Calculated properties

1. Cs2 Cu1 F6 K1 (space group Fm3̄m): r2SCAN a 8.947 Å, density ρ 4.474 g/cm3, mean nearest-neighbor separation 2.225 Å [experimental value: a = 8.894 Å (diffraction)]
2. Cu1 Mo1 Ti1 (space group P4/nmm), -1.5% biaxial strain in the (100) plane: r2SCAN DOS near E_F (about ±0.2 eV) 0.484 states/eV per atom, direction-averaged ω_p 4.675 eV, mean ρ_0 × λ over crystal directions 11.62 10⁻¹⁶ Ω m², strain energy 6.914 meV per atom, average in-plane stress (σ_xx + σ_yy)/2 (tensile > 0) -5.139 GPa
3. In1 N4 Sc2 Y1 (space group P4mm): PBEsol C33 276.8 GPa, C44 126.2 GPa, ν (Hill average) 0.231, speed of sound (longitudinal, polycrystalline) 7.624 km/s, polycrystalline shear wave velocity 4.509 km/s, Debye characteristic temperature from elastic data 643.0 K
4. Br1 Cl4 I1 Rb2 Se1 (space group I4mm), +2.4% biaxial strain in the (110) plane: r2SCAN (110) out-of-plane strain -2.086 %
5. Co5 Si1 (space group Cmmm): r2SCAN (remark: doubtful) volume per atom 11 Å3/atom
6. LaInSe2 (space group P21/m): PBEsol bulk elastic modulus 59 GPa
7. Co1 Cu2 Ni1 Ru2 Ti6 (space group I4mm): HSE12 DOS near E_F (about ±0.4 eV) 0.511 states/eV per atom
8. Ag1 Cl6 Cs1 Fr1 Ga1 (space group F4̄3m), on the lattice of FrCsAgInCl6: r2SCAN (remark: without LO-TO splitting) ω_max(Γ) 257 cm⁻¹
9. Zr2MoTiSi4 (space group Pm): PBEsol (remark: without LO-TO splitting) ω_max(Γ) 437 cm⁻¹
10. Rb2AuCl (space group R-3m): HSE06 calculated min. direct gap 3.557 eV
11. Bi2 O2 Te1 (space group I4/mmm), +3% uniaxial strain along [001]: r2SCAN volume per atom 21 Å3/atom
12. Sn2HfSiO6 (space group R3), -3% biaxial strain in the (0001) plane, other dimensions held: evGW0@r2SCAN calculated min. direct gap 4.505 eV